Calculated properties

TiO2 in the rutile structure with Er on 2 of the Ti sites and 1 O site left vacant in 12 formula units, lowest arrangement found, stress-free, space group Pm, the ideal rutile cell's axes a ≤ b, single domain at 0 K and fixed strain by r2SCAN+rVV10 with PBEsol's Born charges and ε∞ (remark: this method missed its lab check; the rutile cell can't hold a distortion that may lower it; a very soft mode makes the permittivity uncertain along one axis; functionals disagree on whether it's polar; the cell is polar, so this may be a frozen ferroelectric's response; its symmetry isn't settled; undoped rutile TiO2 comes out much too soft) -> static relative permittivity εr (lowest principal value) 23.2, principal static dielectric constant ε2 (ε1 ≤ ε2 ≤ ε3) 50.2, largest principal static dielectric constant 140